{"formula": "NbMo", "sg": "R-3m, No. 166", "xc": "LAK", "DOS within ~0.2 eV of EF [states/eV per atom]": 0.901, "Fermi-surface average of vF [10⁵ m/s]": 5.885, "E − E(Cmm2) [meV per atom]": 319.9}
{"formula": "LuSc2AlN4", "sg": "I-4m2, No. 119", "xc": "DFT-r2SCAN", "volumetric mass density [g cm⁻³]": 6.372, "⟨dNN⟩ [Å]": 2.171, "unit-cell edge length a [Å]": 4.520, "c [Å]": 8.876, "mean Lu-site bond distance (CN = 6) [Å]": 2.263}